Computed values

VW5Sn (space group I4/mmm, #139) was studied in r2SCAN, where its cell volume per atom equals 17 Å3/atom.

Within r2SCAN+D4, tellurium(I) iodide (TeI) (space group P-3m1, #164) is found to have a formation enthalpy of 0.0 eV atom⁻¹. In the lab, TeI (α, P-1) shows a formation enthalpy of -7.91 kJ/mol, or -0.041 eV/atom (298.15 K, e.m.f.).

Pd8Zn4Al4H (space group P4mm, #99) (no spin) was studied in r2SCAN, where its cell volume per atom equals 13 Å3/atom.

V7S12 (space group C2/m, #12) was studied in r2SCAN, where its weighted surface energy γ̄ (Wulff shape) equals 0.25 J m-2, its proportion of the equilibrium particle surface occupied by the dominant facet type equals 47 %, its degree of flatness of the equilibrium particle shape equals 1.73, its crystal elongation from the Wulff construction equals 1.49, its sphericity of the equilibrium crystal shape equals 0.80 and its formation energy of a 5 nm nanoparticle equals -1.065 eV atom⁻¹.

ZrCoGe (space group Pnma, #62) was studied in r2SCAN, where its maximum magnetic moment on an individual atom equals 1.18 μB, its μ0M equals 0.00 T, its unsigned degree of spin polarisation at EF equals 0.00 % and its energetic preference for ferromagnetism over the lowest-lying alternative ordering equals -10 meV per magnetic atom.

MnCo3Si4 (space group R3) was studied in r2SCAN, where its minimum swap energy ΔE_swap over pairs of unlike atoms equals 0.09 eV.

Bi3GeVMoO12 (space group P1, #1) (temperature: 800, phases: crystal) was studied in r2SCAN, where its mean atomic volume of the crystalline phase from first-principles MD at 800 K equals 13.86 Å3/atom.

CuMg2AlSe4 (space group I-42m) was studied in r2SCANh, where its magnetization M equals 0.0 μ_B/atom.